DFT results

Calculations on ZrTi2Ni4Ge4 (Imm2) with MACE-MPA-0 (machine-learned potential) yield an enthalpy of formation of -0.61 eV atom⁻¹.

With GGA-PBEsol, we obtain for La4Ir4Zn3Pd (P2/m) an enthalpy of formation of -0.59 eV atom⁻¹.

Calculations on Ti3NbS8 (P-3m1) with optPBE-vdW yield an enthalpy of formation of -1.41 eV atom⁻¹.

With LDA, we obtain for PbCdSnTe3 (Imm2) (remark: doubtful: it includes the strain energy of another functional's geometry) an enthalpy of formation of -0.27 eV atom⁻¹.

With optB86b-vdW, we obtain for lead zirconate (PbZrO3) (Pbam) (remark: doubtful: it includes the strain energy of another functional's geometry) an enthalpy of formation of -2.72 eV atom⁻¹.

With LDA, we obtain for Rb2InBiI6 (R3) an enthalpy of formation of -1.19 eV atom⁻¹.

With GGA-PBEsol, we obtain for Rh5Sn (C2/m) an enthalpy of formation of -0.14 eV atom⁻¹.

With PET-OMAD-S+D3(BJ) (machine-learned potential), we obtain for Bi2IBr5 (P1) an enthalpy of formation of -0.96 eV atom⁻¹.

Calculations on IrRhAu4Zn10 (Cmmm) with SCAN+rVV10 (remark: doubtful: it includes the strain energy of another functional's geometry) yield an enthalpy of formation of -0.25 eV atom⁻¹.

Calculations on MgCd3STe3 (R3m) with LDA (remark: doubtful: it includes the strain energy of another functional's geometry) yield an enthalpy of formation of -0.48 eV atom⁻¹.

With MACE-MPA-0 (machine-learned potential), we obtain for RuIr2Si2 (P-3m1) an enthalpy of formation of -0.54 eV atom⁻¹.

With PET-OMat-S (machine-learned potential), we obtain for TaMn3Cr2 (Cmmm) an enthalpy of formation of 0.00 eV atom⁻¹.

Calculations on UCo (I213) with SOGGA (remark: doubtful: it includes the strain energy of another functional's geometry) yield an enthalpy of formation of -0.25 eV atom⁻¹.

Calculations on CaPtAl (P-62m) with vdW-DF-C09 (remark: doubtful: it includes the strain energy of another functional's geometry) yield an enthalpy of formation of -0.93 eV atom⁻¹.

Calculations on SnGe5 (Cmc21) with HSE (remark: doubtful: it includes the strain energy of another functional's geometry) yield an enthalpy of formation of 0.04 eV atom⁻¹.

Calculations on Cd4AlGa3As4S4 (R3m) with r²SCAN yield an enthalpy of formation of -0.66 eV atom⁻¹.

Calculations on CaMgBi (I4/mmm) with LDA (remark: doubtful: it includes the strain energy of another functional's geometry) yield an enthalpy of formation of -0.70 eV atom⁻¹.

Calculations on La8Sb2SeS5 (Fmmm) with N12 (remark: doubtful: it includes the strain energy of another functional's geometry) yield an enthalpy of formation of -1.78 eV atom⁻¹.

With r2SCAN+D3(BJ), we obtain for a freestanding sheet of niobium ditelluride (NbTe2) (P-6m2) (1 layer) an enthalpy of formation of -0.40 eV atom⁻¹.

With rVV10, we obtain for BiSbSe3 (Pmn21) an enthalpy of formation of -0.30 eV atom⁻¹.

Calculations on Zn2Sn2SiGeO10 (C2) with SevenNet-0 (machine-learned potential) yield an enthalpy of formation of -1.81 eV atom⁻¹.

With TM, we obtain for Zr8Ga3Co (P422) an enthalpy of formation of -0.44 eV atom⁻¹.

With PET-MAD-S 1.6+D3(BJ) (machine-learned potential), we obtain for Zn4TeSe3 (R-3m) an enthalpy of formation of -0.66 eV atom⁻¹.

Calculations on CaSc2Pt3 (P4/mmm) with r2SCAN+SOC (remark: doubtful: it includes the strain energy of another functional's geometry) yield an enthalpy of formation of -1.19 eV atom⁻¹.

Calculations on Mg4HfZrTi2O12 (R3) with SevenNet-0+D3(BJ) (machine-learned potential) yield an enthalpy of formation of -3.12 eV atom⁻¹.

Calculations on Rb6TeSF2 (Fm-3m) with LDA yield an enthalpy of formation of -1.78 eV atom⁻¹.

Calculations on Ta3TiV6W2 (R3m) with r2SCAN+SOC (remark: doubtful: it includes the strain energy of another functional's geometry) yield an enthalpy of formation of -0.11 eV atom⁻¹.

Calculations on Sr2PdNiAs4 (Amm2) with SevenNet-l3i5 (machine-learned potential) yield an enthalpy of formation of -0.76 eV atom⁻¹.

Calculations on Cd3SnSe4 (I-42m) with r²SCAN yield an enthalpy of formation of -0.58 eV atom⁻¹.

Calculations on ZrOTe (P4/nmm) with r2SCAN+D3(BJ) yield an enthalpy of formation of -2.40 eV atom⁻¹.

Calculations on Hf2VSe6 (R-3) with MS-B86bl (remark: doubtful: it includes the strain energy of another functional's geometry) yield an enthalpy of formation of -1.05 eV atom⁻¹.

With GGA-PBEsol, we obtain for Hg4Tl8TeSeO2 (C2/m) an enthalpy of formation of -0.23 eV atom⁻¹.